Task: estimate the a mean-field microkinetic model on RPBE//rev-vdW-DF2 (worse than guessing on published processes) result for the PtCl2(CO)2–purge–SiH3N(CH3)2–purge sequence for thermal ALD of PtSi on the Si-terminated PtSi(011) substrate (lattice constants b < a < c) (doses: 10 Pa for 2 s then 100 Pa for 10 s, with 5 s purges) (remark: this model missed its lab check; growth from the precursor alone may be false; the model has no sink for the precursor's carbon, so any that stays limits growth; some by-products' volatility is assumed; saturation is unsure, as dense layers rebuild the surface; no growth of PtSi, with solid C favoured; that may be false, as this functional puts deposition too far uphill; not yet steady).
Answer: net growth per cycle of platinum at a deposition temperature of 200 °C 0.00 atoms/nm² and net growth per cycle of silicon at a deposition temperature of 200 °C 0.014 atoms/nm²